Simulation summary

formula & system & functional & remark & Si 2p binding energy minus its average over interior sites of the 4H-SiC without the defect [eV] \\
\hline
SiO2 on a 4H-SiC(1-100) substrate & Si atom (bonded to 3 C at 1.83 to 1.88 Å and 1 Si at 2.25 Å; bonded to the added Si; 1.3 Å into the 4H-SiC from the interface) at Si on C's site (charge 0; 0.2 Å into the amorphous SiO2 from the interface) in a stack & r2SCAN ΔSCF on HSE06 geometries & atoms' shifts narrowly missed their lab check; one small model of the interface; the frozen core made Si's shifts 12% too large in test molecules & -0.72 \\